rev-vdW-DF2 predicts that the reaction AlH3(N(CH3)3)* → AlH3* + N(CH3)3* on Al-terminated γ-TiAl(110) precovered with 7.3 Br per nm² (lateral cell area: 1.37 nm²) (remark: this method missed its lab check on clean surfaces' barriers; the surface itself rearranges; the layer rearranges into a lower form than its reference; an adsorbed state may be short-lived; it may split as it lands; the layer has a lower arrangement that the search missed; the barrier may be too high, as the path starts above the reactants' lowest state; the saddle has no imaginary mode on a rigid slab; counts from the reactant's rearranged layer; the top may be too high, as its layer is in a higher form than the reactant's; may include a further rebuilding of the surface) has an energy barrier for the surface reaction from the adsorbed initial state of 1.07 eV.
optB88-vdW//rev-vdW-DF2 predicts that the reaction SiBr2I* → SiBrI* + Br* on Si-terminated ZrSi2(021) (axes c < a < b) (remark: the same calculation in rev-vdW-DF2 missed its lab check; the saddle is mainly another motion than the bond's breaking) has an energy barrier for the surface reaction from the adsorbed initial state of 0.28 eV.
RPBE//rev-vdW-DF2 gives the reaction HCHO* → HCO* + H* on Ru(0001) precovered with 2.9 CH2CHCH2 per nm² (1.02 nm² cell) an energy barrier for the surface reaction from the adsorbed initial state of 0.18 eV and an ETS(covered) − ETS(clean), both relative to the gas phase of 0.21 eV.
RPBE//rev-vdW-DF2 gives the reaction MoCl4* → MoCl3* + Cl* on Mo(110) precovered with 14.3 Al per nm² (1.12 nm² cell) (remark: it may split as it lands; further bonds break past the saddle) an energy barrier for the surface reaction from the adsorbed initial state of 0.42 eV.
rev-vdW-DF2 predicts that the bond-breaking step that turns adsorbed CH2N into adsorbed HCN plus hydrogen adatom on Si/Ti-terminated Ti5Si3(0001) (remark: this method missed its lab check; the program warned about an electronic state) has an energy barrier for the surface reaction from the adsorbed initial state of 0.42 eV.
RPBE//rev-vdW-DF2 gives Ta(CH3O)4(NH2)* → Ta(CH3O)4(NH)* + H* on the N-terminated ε-TaN(10-11) surface (remark: a bond is so stretched that an adsorbate may be little more than its pieces) an energy barrier for the surface reaction from the adsorbed initial state of 0.83 eV.
RPBE//rev-vdW-DF2 predicts that the reaction Ir(C2H4)2(acac)* → Ir(C2H4)(acac)* + C2H4* on Ir(211) precovered with 7.7 NH per nm² (1.82 nm² cell, acac: acetylacetonate) (remark: the barrier may be far too high, as the path may not begin at the reactant's lowest pose; the reactant is unbound in this method, so this means little) has an energy barrier for the surface reaction from the adsorbed initial state of 0.68 eV.
r2SCAN+rVV10//rev-vdW-DF2 gives the reaction Ni(iPr-amd)2* → Ni(iPr-amd)* + iPr-amd* on Al/Ni-terminated NiAl(110) precovered with 4.9 C2H5 per nm² (1.64 nm² cell, iPr-amd: N,N'-diisopropylacetamidinate) (remark: the same calculation in rev-vdW-DF2 missed its lab check on clean surfaces' barriers; the barrier may be too high, as the path starts above the reactants' lowest state) an energy barrier for the surface reaction from the adsorbed initial state of 2.98 eV and a saddle-point energy with respect to the gaseous reactant of 1.98 eV.
rev-vdW-DF2 gives decomposition of adsorbed Cu(CH3NC(CH2)NCH3) to Cu* plus CH3NC(CH2)NCH3* on the θ-CuAl2(101) surface terminated by Al and Cu (remark: this method missed its lab check; the saddle has no imaginary mode on a rigid slab) an energy barrier for the surface reaction from the adsorbed initial state of 0.47 eV.
rev-vdW-DF2 gives the loss of one H atom from adsorbed CH3CH2OH to the Rh(111) surface, leaving CH3CHOH* and H*, at a fluorine precoverage of 9.9 atoms per nm² (lateral cell area: 1.01 nm²) (remark: this method missed its lab check on clean surfaces' barriers) an energy barrier for the surface reaction from the adsorbed initial state of 0.93 eV.
rev-vdW-DF2 predicts that the reaction Si3H8* → SiH3SiH2SiH2* + H* on Si-terminated MnP-type RhSi(011) (axes b < a < c) precovered with 8.8 Cl per nm² (lateral cell area: 1.58 nm²) (remark: this method missed its lab check on clean surfaces' barriers; the barrier may be too low, as DFT didn't follow the whole path) has an energy barrier for the surface reaction from the adsorbed initial state of 0.03 eV, an activation barrier for the back reaction starting from separately adsorbed products of 1.54 eV and a saddle-point energy with respect to the gaseous reactant of -0.66 eV.
optB88-vdW//rev-vdW-DF2 predicts that the reaction SiH3Cl* → SiH2Cl* + H* on Ni/Si-terminated NiSi(111) precovered with 1.9 Me-amd per nm² (1.54 nm² cell, Me-amd: N,N'-dimethylacetamidinate) (remark: the same calculation in rev-vdW-DF2 missed its lab check on clean surfaces' barriers; an adsorbed state may be short-lived; the layer rearranges into a higher form than its reference, and a lower one may exist; the search may have missed a lower arrangement of the layer; the barrier may be too low, as DFT didn't follow the whole path; getting through the layer probably has a higher barrier) has an energy barrier for the surface reaction from the adsorbed initial state of 0.26 eV.
r2SCAN+rVV10//rev-vdW-DF2 predicts that the reaction Hf(cyclo[CCHCHCHCH])(NH)* → Hf(NH)* + cyclo[CCHCHCHCH]* on Hf/N-terminated HfN(100) (remark: the same calculation in rev-vdW-DF2 missed its lab check; a much lower path may exist; DFT didn't follow the whole path; the saddle is mainly another motion than the bond's breaking) has an energy barrier for the surface reaction from the adsorbed initial state of 2.23 eV.
rev-vdW-DF2 predicts that the reaction SiClI* → SiCl* + I* on Co/Si-terminated CoSi2(110) (remark: this method missed its lab check) has an energy barrier for the surface reaction from the adsorbed initial state of 0.20 eV.
optB88-vdW//rev-vdW-DF2 gives the bond-breaking step that turns adsorbed CHNH into adsorbed CNH plus hydrogen adatom on Al/Ru-terminated RuAl(110) (remark: the same calculation in rev-vdW-DF2 missed its lab check) an energy barrier for the surface reaction from the adsorbed initial state of 0.83 eV.
optB88-vdW//rev-vdW-DF2 gives O2* → 2 O* on the Si-terminated (112) surface of tetragonal WSi2 with 12.9 preadsorbed O atoms per nm² (lateral cell area: 1.24 nm²) (remark: the same calculation in rev-vdW-DF2 missed its lab check on clean surfaces' barriers; the surface itself rearranges; the layer rearranges into a higher form than its reference, and a lower one may exist; it may split as it lands; may include a further rebuilding of the surface) an energy barrier for the surface reaction from the adsorbed initial state of 0.40 eV.
rev-vdW-DF2 gives the reaction AlH2(Me-amd)* → AlH(Me-amd)* + H* on Al-terminated Ni2Al3(10-11) (Me-amd: N,N'-dimethylacetamidinate) (remark: this method missed its lab check) an energy barrier for the surface reaction from the adsorbed initial state of 0.71 eV and a saddle-point energy with respect to the gaseous reactant of -2.21 eV.
RPBE//rev-vdW-DF2 predicts that the reaction Mo(NH)I3* → Mo(HI)NI2* on Mo/N-terminated β-Mo2N(001) (remark: the program warned about an electronic state; only an estimate, as no saddle converged) has an energy barrier for the surface reaction from the adsorbed initial state of 2.29 eV.
RPBE//rev-vdW-DF2 gives the reaction Al(Me-amd)Cl* → AlCl* + Me-amd* on Al/Cu-terminated η2-CuAl(001) (axes b < c < a) (Me-amd: N,N'-dimethylacetamidinate) (remark: the saddle has no imaginary mode on a rigid slab) an energy barrier for the surface reaction from the adsorbed initial state of 0.72 eV.
RPBE//rev-vdW-DF2 predicts that the reaction Si2Cl6* → 2 SiCl3* on Co/Si-terminated CoSi(100) precovered with 1.3 iPr-amd per nm² (1.56 nm² cell, iPr-amd: N,N'-diisopropylacetamidinate) (remark: only an estimate, as no saddle converged; the reactant is unbound in this method, so this means little) has an energy barrier for the surface reaction from the adsorbed initial state of 1.21 eV.
optB88-vdW//rev-vdW-DF2 gives the reaction SiClCH3* → CH3* + SiCl* on Mo/Si-terminated tetragonal MoSi2(110) (remark: the same calculation in rev-vdW-DF2 missed its lab check) an energy barrier for the surface reaction from the adsorbed initial state of 0.99 eV.
r2SCAN+rVV10//rev-vdW-DF2 predicts that the reaction SiH3CH3* → CH3* + SiH3* on Si-terminated IrSi(011) (axes b < a < c) precovered with 7.6 Si per nm² (1.57 nm² cell) (remark: the same calculation in rev-vdW-DF2 missed its lab check on clean surfaces' barriers; the surface itself rearranges) has an energy barrier for the surface reaction from the adsorbed initial state of 1.46 eV, an activation barrier for the back reaction starting from separately adsorbed products of 2.64 eV and a saddle-point energy with respect to the gaseous reactant of 1.06 eV.
RPBE//rev-vdW-DF2 predicts that the reaction SiHCl3* → SiHCl2* + Cl* on Si-terminated PtSi(011) (axes b < a < c) precovered with 3.8 CH3 per nm² (lateral cell area: 1.58 nm²) (remark: the saddle is mainly another motion than the bond's breaking; the reactant is unbound in this method, so this means little) has an energy barrier for the surface reaction from the adsorbed initial state of 0.76 eV.
RPBE//rev-vdW-DF2 gives C6H6(ads) → CHCHCHCHCHCH(ads) on Pt(111) an energy barrier for the surface reaction from the adsorbed initial state of 1.88 eV and a saddle-point energy with respect to the gaseous reactant of 1.65 eV.
RPBE//rev-vdW-DF2 gives the dissociation of adsorbed HCO to adsorbed CH and O on Sc/Si-terminated ScSi(010) (unit cell with c < a < b) an energy barrier for the surface reaction from the adsorbed initial state of 0.76 eV.
rev-vdW-DF2 gives the reaction Mo(N(CH3)2)3* → Mo(N(CH3)2)2* + N(CH3)2* on Si-terminated Mo5Si3(110) (remark: this method missed its lab check) an energy barrier for the surface reaction from the adsorbed initial state of 0.05 eV.
RPBE//rev-vdW-DF2 predicts that *Al(CH3)2Cl decomposition to *Al(CH3)Cl + *CH3 over the Al-terminated (110) facet of Al3Ta already covered by 7.2 Br adatoms per nm² (lateral cell area: 1.4 nm²) (remark: the surface itself rearranges; the layer rearranges into a lower form than its reference; the barrier may be far too high, as the path may not begin at the reactant's lowest pose; counts from the reactant's rearranged layer; the top may be too high, as its layer is in a higher form than the reactant's; may include a further rebuilding of the surface; the reactant is unbound in this method, so this means little) has an energy barrier for the surface reaction from the adsorbed initial state of 1.37 eV.
optB88-vdW//rev-vdW-DF2 gives CH2* → CH* + H* on Si-terminated HfSi(210) (b < c < a) (remark: the same calculation in rev-vdW-DF2 missed its lab check) an energy barrier for the surface reaction from the adsorbed initial state of 1.00 eV.
RPBE//rev-vdW-DF2 predicts that the reaction SiH3CH3* → CH3* + SiH3* on Si-terminated Mo3Si(110) precovered with 7.4 CH3 per nm² (1.35 nm² cell) (remark: the layer rearranges into a higher form than its reference, and a lower one may exist; the layer has a lower arrangement that the search missed; the reactant is unbound in this method, so this means little) has an energy barrier for the surface reaction from the adsorbed initial state of 1.07 eV.
r2SCAN+rVV10//rev-vdW-DF2 gives the reaction SiH2I2* → SiH2I* + I* on Si-terminated TaSi2(10-12) precovered with 7.9 Br per nm² (1.53 nm² cell) (remark: the same calculation in rev-vdW-DF2 missed its lab check on clean surfaces' barriers; the surface itself rearranges; an adsorbed state may be short-lived; it may split as it lands; the layer has a lower arrangement that the search missed; the layer rearranges into a higher form than its reference, and a lower one may exist; may include a further rebuilding of the surface; only an estimate, as no saddle converged) an energy barrier for the surface reaction from the adsorbed initial state of 2.84 eV.